Computed values

Task: estimate the DFT (LDA) result for LuF₃ (P6₃/mmc, No. 194).
Answer: electron effective mass 0.44 electron masses

Task: estimate the DFT (PBEsol) result for Nb₂Fe₃Sn₂ (R3m, No. 160).
Answer: electron effective mass 0.37 electron masses

Q: What does DFT (PBEsol) give for Sr₆AsP₂At₃ (C2/m, No. 12) (+2% uniaxial strain along [100]) (remark: doubtful)?
A: The electron effective mass is 0.42 electron masses.

Q: What does DFT (PBEsol) give for ZrTiPt2Si2 (P-4m2)?
A: The electron effective mass is 0.50 electron masses.